First-principles data

Within Boltzmann equation in r²SCAN, with Zr's mass set to 178.5, SrZrP2 [R-3m] (temperature: 300, mass of: Zr, mass: 178.5) (remark: without scattering by electrons; metallic, and in good metals electrons carry most of the heat; the lattice part leaves out scattering by electrons, so may be too high) is found to have a lattice thermal conductivity along b at 300 K by the Boltzmann equation in r2SCAN, with one element's mass changed of 7.04 W/(m K) and a lattice thermal conductivity along c at 300 K by the Boltzmann equation in r2SCAN, with one element's mass changed of 5.24 W/(m K).
AsHgInSe [R3m, rhombohedral] (temperature: 300, mass of: Hg, mass: 114.8) was studied in Boltzmann equation in r²SCAN, with Hg's mass set to 114.8 (remark: without scattering by electrons), where its lattice thermal conductivity along b at 300 K by the Boltzmann equation in r2SCAN, with one element's mass changed equals 2.12 W/(m K) and its lattice thermal conductivity along c at 300 K by the Boltzmann equation in r2SCAN, with one element's mass changed equals 1.71 W/(m K).
Within Boltzmann equation in r²SCAN, with Ba's mass set to 34, BaY2NiO5 [Immm] (temperature: 300, mass of: Ba, mass: 34.0) (remark: without scattering by spins) is found to have a lattice thermal conductivity along b at 300 K by the Boltzmann equation in r2SCAN, with one element's mass changed of 3.81 W/(m K) and a lattice thermal conductivity along c at 300 K by the Boltzmann equation in r2SCAN, with one element's mass changed of 3.48 W/(m K).
Within Boltzmann equation in r²SCAN, with Ge's mass set to 118.7, Cu₆Fe₂Ge₃S₁₂Zn [I-4, tetragonal] (temperature: 300, mass of: Ge, mass: 118.7) (remark: without scattering by spins) is found to have a lattice thermal conductivity along b at 300 K by the Boltzmann equation in r2SCAN, with one element's mass changed of 8.16 W/(m K) and a lattice thermal conductivity along c at 300 K by the Boltzmann equation in r2SCAN, with one element's mass changed of 7.57 W/(m K).
GeSc₂Te [R-3m, rhombohedral] (temperature: 300, mass of: Te, mass: 18.0) was studied in Boltzmann equation in r²SCAN, with Te's mass set to 18 (remark: without scattering by electrons; metallic, and in good metals electrons carry most of the heat; the lattice part leaves out scattering by electrons, so may be too high), where its lattice thermal conductivity along b at 300 K by the Boltzmann equation in r2SCAN, with one element's mass changed equals 12.98 W/(m K) and its lattice thermal conductivity along c at 300 K by the Boltzmann equation in r2SCAN, with one element's mass changed equals 10.02 W/(m K).
Cr₄GeS₈ [F-43m, cubic] (temperature: 300, mass of: Ge, mass: 28.1) was studied in Boltzmann equation in r²SCAN, with Ge's mass set to 28.1 (remark: without scattering by spins), where its lattice thermal conductivity along b at 300 K by the Boltzmann equation in r2SCAN, with one element's mass changed equals 12.71 W/(m K) and its lattice thermal conductivity along c at 300 K by the Boltzmann equation in r2SCAN, with one element's mass changed equals 12.71 W/(m K).
Within Boltzmann equation in r²SCAN, with Tl's mass set to 69.7, OSc₂Tl₂Y₂ [I4/mmm, tetragonal] (temperature: 300, mass of: Tl, mass: 69.7) (remark: without scattering by electrons; metallic, and in good metals electrons carry most of the heat; the lattice part leaves out scattering by electrons, so may be too high) is found to have a lattice thermal conductivity along b at 300 K by the Boltzmann equation in r2SCAN, with one element's mass changed of 9.22 W/(m K) and a lattice thermal conductivity along c at 300 K by the Boltzmann equation in r2SCAN, with one element's mass changed of 3.18 W/(m K).
Within Boltzmann equation in r²SCAN, with Ag's mass set to 300, Ag₂CrO₂ [P-3m1, trigonal] (temperature: 300, mass of: Ag, mass: 300.0) (remark: without scattering by electrons or spins; metallic, and in good metals electrons carry most of the heat; the lattice part leaves out scattering by electrons, so may be too high) is found to have a lattice thermal conductivity along b at 300 K by the Boltzmann equation in r2SCAN, with one element's mass changed of 21.54 W/(m K) and a lattice thermal conductivity along c at 300 K by the Boltzmann equation in r2SCAN, with one element's mass changed of 2.06 W/(m K).
ordered CuTe₀.₅S₀.₅ [P-4m2, tetragonal] (temperature: 300, mass of: Te, mass: 32.1) was studied in Boltzmann equation in r²SCAN+rVV10, with Te's mass set to 32.1 (remark: without scattering by electrons; metallic, and in good metals electrons carry most of the heat; the lattice part leaves out scattering by electrons, so may be too high), where its lattice thermal conductivity along b at 300 K by the Boltzmann equation in r2SCAN, with one element's mass changed equals 6.29 W/(m K) and its lattice thermal conductivity along c at 300 K by the Boltzmann equation in r2SCAN, with one element's mass changed equals 7.91 W/(m K).
Within Boltzmann equation in r²SCAN, with Te's mass set to 183.8, NiTeO4 [P21/c] (temperature: 300, mass of: Te, mass: 183.8) (remark: without scattering by spins) is found to have a lattice thermal conductivity along b at 300 K by the Boltzmann equation in r2SCAN, with one element's mass changed of 16.91 W/(m K) and a lattice thermal conductivity along c at 300 K by the Boltzmann equation in r2SCAN, with one element's mass changed of 24.88 W/(m K).
Within Boltzmann equation in r²SCAN, with Ca's mass set to 160, Ca2Mn3O8 [C2/m] (temperature: 300, mass of: Ca, mass: 160.0) (remark: without scattering by spins) is found to have a lattice thermal conductivity along b at 300 K by the Boltzmann equation in r2SCAN, with one element's mass changed of 10.23 W/(m K) and a lattice thermal conductivity along c at 300 K by the Boltzmann equation in r2SCAN, with one element's mass changed of 12.42 W/(m K).
Within Boltzmann equation in r²SCAN, with Si's mass set to 92.9, Nb3SiN [Cmcm] (temperature: 300, grain: 20, mass of: Si, mass: 92.9) (remark: without scattering by electrons; metallic, and in good metals electrons carry most of the heat; the lattice part leaves out scattering by electrons, so may be too high) is found to have a lattice thermal conductivity along b at 300 K by the Boltzmann equation in r2SCAN, with one element's mass changed of 10.36 W/(m K), a lattice thermal conductivity along c at 300 K by the Boltzmann equation in r2SCAN, with one element's mass changed of 19.22 W/(m K) and a mean lattice thermal conductivity in grains of 20 nm at 300 K by the Boltzmann equation in r2SCAN, with one element's mass changed of 5.83 W/(m K).